First-principles data

## WV$_3$ in Pm-3n
r²SCAN results
magnetic moment: 0.0 μB/atom

## Hf8S in P-62m
r²SCAN results
magnetic moment: 0.0 μB/atom

## PtCo$_3$Si$_4$ in R3
r²SCAN results
magnetic moment: 0.0 μB/atom

## AlTi$_2$O in P6$_3$/mmc
r2SCAN+rVV10 results
magnetic moment: 0.0 μB/atom

## Nb$_4$TiLa$_4$O$_{15}$ in R-3c
r²SCAN results
magnetic moment: 0.1 μB/atom

## Li2CoFeO4 in R-3m
r2SCAN+U results
remark: the magnetic order is undecided
magnetic moment: 0.6 μB/atom

## NdZn4Ge in P-6m2, no. 187
r²SCAN results
remark: 4f moments left out
magnetic moment: 0.0 μB/atom

## CoAl(BO3)2 in R-3
r²SCAN results
magnetic moment: 0.0 μB/atom

## BiTe4 in R-3m
rev-vdW-DF2 results
magnetic moment: 0.0 μB/atom

## BaCsP in P6$_3$/mmc
r2SCAN+rVV10 results
magnetic moment: 0.0 μB/atom

## MnZn$_3$O$_4$ in Pmn2$_1$
r2SCAN+U results
remark: the magnetic order is undecided
magnetic moment: 0.6 μB/atom

## TcReTl$_2$S$_4$ in P1
r2SCAN+rVV10 results
magnetic moment: 0.0 μB/atom